[EAM (force field)] monoclinic TiMoAl6 [C2/m] (remark: doubtful: it relaxed to a cell whose proportions differ from the given one's by over 8%; without LO-TO splitting): top optical phonon = 281 cm-1